First-principles data

At the r2SCAN with HSE06 band edges level, a substitutional N impurity at the O site in tetragonal Er2Ge2O7 (Wyckoff site 8b, x = 0.06, y = 0.66, z = 0.18, growth conditions minimizing the defect formation energy) shows an E_form (E_F at midgap) of 3.00 eV. According to r2SCAN+rVV10 with HSE06 band edges, Se on Br's site in Ta3SBr7 (Cm) (site 4b at 0.18 0.25 0.27, in the growth that favours it most) has an E_form (E_F at midgap) of 0.35 eV.